* cobalt silicide (CoSi$_2$) (Fm$\bar{3}$m), brittle cleavage along a (111) sheet of Sc solutes occupying Co lattice sites, fluorite-type structure, 2.05 Sc per nm² or 1 per 4 primitive cells of the plane, neutral cell, cut between atomic planes 1.53 Å apart, with Si outermost on both sides: r2SCAN (remark: not checked against measurements) change in rigid work of separation per Sc atom relative to the pure crystal -1.30 eV, peak tensile stress in unrelaxed cleavage 28.0 GPa, relative change in cohesive strength (peak traction) vs. the pure crystal -9.1 %